WC predicts that BaMg2AgGa (I4mm) has a density of states within about 0.4 eV of the Fermi level of 0.652 states/eV per atom. r2SCAN+SOC predicts that the Pt_Nb⁰ defect (site 2 of 2) in a sheet of PtSnNb₂S₈ (relative to the pure elements, supercell of 36 atoms) (remark: doubtful: it includes the strain energy of another functional's geometry) has a formation energy of 2.4 eV. PBEsol gives the F_O defect (5-fold site) in orthorhombic lanthanum titanium trioxide (Pnma) (8.33% F substitution) a density of states within about 0.4 eV of the Fermi level of 0.505 states/eV per atom. PET-MAD-S 1.6 (machine-learned potential) gives the (101) surface of scheelite-type LuVO4 (I41/a) (13.5 Å film) a surface energy of 1.2 J/m2. HSEsol gives GdFe₂B₂ (I4/mmm) a calculated band gap of 0.0 eV. r2SCAN gives the (100) surface of Gd2B3C2 (Cmmm) (8.5 Å film) a work function of 3.6 eV. mTASK gives the (101̄0) surface of KBiTe₂ (R3̄m) (7.8 Å thin film) an ionization potential of 3.8 eV. SCAN+rVV10 gives ScRh₄ (I4/m) (remark: doubtful: it includes the strain energy of another functional's geometry) a formation energy of -0.5 eV/atom. HSE06 gives La2PTe (Pmmn) a formation energy of -1.9 eV/atom. HSE06 predicts that the (110) surface of In₃Te (Pnma) (8.8 Å thin film) (remark: doubtful: it includes the strain energy of another functional's geometry) has a surface energy of 0.2 J/m2. r2SCAN+SOC predicts that the Nb_Ti defect in Ti₂Ni₂Ag (P4/mbm) (1 out of 12) has a substitution energy of 0.7 eV. r2SCAN predicts that the V_Mo⁰ defect in Ta₂W₃MoN₆ (P3m1) (relative to the pure elements, supercell of 48 atoms) has a formation energy of 0.4 eV. HSE06 predicts that ZnSiSbAs (I2₁2₁2₁) has a shear modulus (Hill average) of 39.63 GPa, a Young's modulus (Hill average) of 98.59 GPa, a Poisson's ratio (Hill average) of 0.244, a longitudinal speed of sound in a polycrystal of 4.883 km/s, a transverse speed of sound in a polycrystal of 2.842 km/s and an elastic Debye temperature of 323.0 K. PET-OMat-S+D3(BJ) (machine-learned potential) predicts that SrGaAlSe4 (P4/nbm) has a formation energy of -1.2 eV/atom. r2SCAN+SOC predicts that the (010) surface of CuNiSbS3 (P212121) (11.1 Å film) has an ionization potential of 5.3 eV. PBEsol gives K2Cd2F2Br3Cl (Pm) a volume of 28 Å³/atom.